{"compound": "the gas-phase dissociation Al(OEt)⁺ → Al + OEt⁺ (rearranged)", "method": "ωB97M-V//ωB97X-D3(BJ)", "remark": "not checked against measurements", "reaction energy for dissociation at 0 K [eV]": 2.58}